Q: What does r2SCAN give for a (11-20) slab of GeSi6C (R3m, No. 160) (5.5 Å thick film)?
A: The electron work function is 5.1 eV.

Q: What does HISS give for the (110) surface of LaY4Au5 (P4/mmm) (10.0 Å film)?
A: The electron work function is 3.3 eV.

Q: What does r2SCAN give for the (110) surface of MgZr2Ir3 (P4/mmm) (9.3 Å film)?
A: The electron work function is 4.3 eV.

Q: What does r2SCAN give for the (10-11) surface of Pd3S2 (R32) (17.5 Å film)?
A: The electron work function is 4.9 eV.

Q: What does HSE06 give for a (1 1 0) slab of MgYPt2 (Fm-3m, No. 225) (4.7 Å thick film)?
A: The electron work function is 3.2 eV.

Task: estimate the HSEsol result for a (10-10) slab of Mg3La3Pt2Pd (P-62m, No. 189) (19.8 Å thick film).
Answer: electron work function 2.7 eV

Task: estimate the r²SCAN-L result for a (1 1 0) slab of TaPd (P4/mmm, No. 123) (9.8 Å thick film).
Answer: electron work function 4.2 eV

Q: What does BEEF-vdW give for a (100) slab of VRh8 (thickness ≈ 8 Å, indexed as {110} in the underlying cubic cell, Co substituted for the outermost Rh) (remark: doubtful)?
A: The electron work function is 4.6 eV.

Q: What does rev-vdW-DF2 give for a (10-10) slab of CaPtGe (P-62m, No. 189) (18.2 Å thick film)?
A: The electron work function is 3.0 eV.

Task: estimate the HSEsol result for a (101) slab of Sr6Sb3O2 (thickness t ≈ 15 Å (ordered-cell indices), S substitution at the outermost O sites).
Answer: electron work function 3.7 eV

Q: What does PBEsol give for a nanosheet of Zr3VS8 (R-3m, No. 166) (thickness 1 layer)?
A: The electron work function is 5.9 eV.

Task: estimate the TASK result for a (1 0 0) slab of MnIr2Ni6 (P-1, No. 2) (8.6 Å thick film) (remark: not the ground state).
Answer: electron work function 4.4 eV

Task: estimate the r2SCAN result for a (1 0 0) slab of Ni4InSn6 (I-42m, No. 121) (10.1 Å thick film).
Answer: electron work function 4.5 eV

Task: estimate the HISS result for a (101) slab of LaSc5Zn4 (thickness t ≈ 10 Å (ordered-cell indices), Zr substitution at the outermost Sc sites).
Answer: electron work function 3.7 eV

Task: estimate the SG4 result for a (10-10) slab of Ba6NiCu (P-31c, No. 163) (13.2 Å thick film).
Answer: electron work function 2.3 eV

Q: What does HSE06 give for a (1 1 0) slab of Mg3PtAu2 (P4/mmm, No. 123) (11.2 Å thick film)?
A: The electron work function is 4.1 eV.

Task: estimate the LDA result for a (001) film of Ir2Ni (about 12 Å thick ({110} on the underlying cubic axes), with Rh for the outermost Ir).
Answer: electron work function 4.6 eV

Task: estimate the EV93 result for a (1 0 0) slab of LaPdGeN (P4/nmm, No. 129) (5.9 Å thick film).
Answer: electron work function 2.6 eV

Q: What does PBEsol give for the (100) surface of TlFeS2 (C2/m) (5.0 Å film)?
A: The electron work function is 4.1 eV.

Task: estimate the HSE06 result for a (1 0 0) slab of AgCuZn2 (I-4m2, No. 119) (9.3 Å thick film).
Answer: electron work function 4.2 eV

Q: What does LDA give for a sheet of IrNiSe4 (C2/m) (1 layer)?
A: The electron work function is 5.4 eV.

Task: estimate the r2SCAN result for the (100) surface of Nb2VSi2 (P4/mbm) (13.0 Å film).
Answer: electron work function 4.2 eV

Q: What does PBEsol give for the (100) surface of SrRh2Ga2 (P4/nmm) (6.5 Å film)?
A: The electron work function is 3.8 eV.

Q: What does r²SCAN+rVV10 give for a (0 0 1) slab of NiCu2Sn4 (C2/m, No. 12) (15.4 Å thick film)?
A: The electron work function is 4.2 eV.